compound  case  functional  zero-point energy [eV]
gaseous Zn(tBu)  name: (tert-butyl)zinc  ωB97X-D3(BJ)  3.265